DFT results

HSE06, on the structure from r²SCAN+rVV10 gives BBi (P63mc) a HSE06 electronic dielectric constant of 13.45.

r2SCAN predicts that the (100) surface of BaSiO<sub>3</sub> (C2/c, #15) has an E<sub>surf</sub> of 0.7 J m-2.

r²SCAN+rVV10 gives Pt<sub>3</sub>S (I4/mmm, #139) a volumetric mass density of 15.15 g/cm³, a cohesive energy (E<sub>coh</sub>) of 5.37 eV/atom and a DOS at E<sub>F</sub> of 0.873 per eV per atom.

r2SCAN predicts that TiNi<sub>6</sub>Be<sub>2</sub>Ga<sub>3</sub> (P4mm, #99) has an atomic volume of 11 Å3/atom.

HSE06 gives Cs<sub>8</sub>AuTl<sub>6</sub>In<sub>5</sub> (C2/c, #15) a calculated smallest direct band-gap energy E<sub>g</sub>,dir of 0.79 eV and a calculated E<sub>g</sub>^SOC of 0.56 eV.

the Boltzmann equation for a metal (r²SCAN, scaled by Ziman's formula, with PBEsol's spin-orbit correction) gives Cu3Au-type TaIr<sub>3</sub> (spin-orbit: if heavy) a phonon-limited resistivity at 77 K from the Ziman formula (r2SCAN, including any spin-orbit correction) of 1.38 μΩ cm.

PBEsol, with the gap widened to HSE06's predicts that AgAl<sub>2</sub>SbTe<sub>2</sub> (I-4m2, #119) (carriers: holes) has an electronic dielectric constant with a scissor shift to the HSE06 band gap of 8.7 and a total (electronic + ionic) dielectric constant with the gap shifted to that of HSE06 of 10.5.

r²SCAN+rVV10 gives Cu2HfSe3 (C2/m) a total magnetic moment per atom of 0.0 Bohr magnetons per atom.

r2SCAN gives ordered Sn<sub>0.5</sub>Ge<sub>0.25</sub>Si<sub>0.25</sub> (P6<sub>3</sub>mc, #186) a volumetric mass density of 5.02 g/cm³, an energy relative to competing phases of 94 meV/atom and a cohesive energy (E<sub>coh</sub>) of 3.67 eV/atom.

the Bethe-Salpeter equation for an X-ray absorption spectrum (on r²SCAN's bands) gives SrO<sub>2</sub> (I4/mmm, #139) a BSE absorption cross-section at the first O K-edge peak of 5.54 Mb.

r²SCAN+rVV10 gives CaCu<sub>2</sub>Sn<sub>2</sub>Te<sub>4</sub> (I-4m2, #119) a total magnetic moment per atom of 0.0 Bohr magnetons per atom.

r2SCAN predicts that Ti<sub>3</sub>Al<sub>2</sub>O (P4<sub>1</sub>32, #213) (spin-orbit: if heavy) has a r2SCAN resistivity of a square wire of width 8 nm at room temperature, including any spin-orbit correction of 156.1 μΩ cm.